PET-OMat-S (machine-learned potential) predicts that LiCdPTe4 [I-4] has a bulk modulus B_0 of 15 GPa.

PET-OMAD-S (machine-learned potential) gives Rb2Na2MgZn3P4 [Fmm2] a bulk modulus B_0 of 25 GPa.

SevenNet-0 (machine-learned potential) gives tetragonal Na₂CdOTe [P4/mmm] a bulk modulus B_0 of 49 GPa.

PET-MAD-S 1.6 (machine-learned potential) predicts that orthorhombic Ru₂Ge [Immm] has a bulk modulus B_0 of 225 GPa.

GGA-PBEsol gives trigonal TiCrSi₃C₅ [P3m1] a bulk modulus B_0 of 202 GPa.

SevenNet-0 (machine-learned potential) predicts that Nb2TaMo [Fm-3m] has a bulk modulus B_0 of 203 GPa.

PET-OMat-S (machine-learned potential) gives InAlPSb [Pmc21] a bulk modulus B_0 of 53 GPa.

PET-OMat-S (machine-learned potential) gives rhombohedral LiAlC₂O₆ [R3̄] a bulk modulus B_0 of 76 GPa.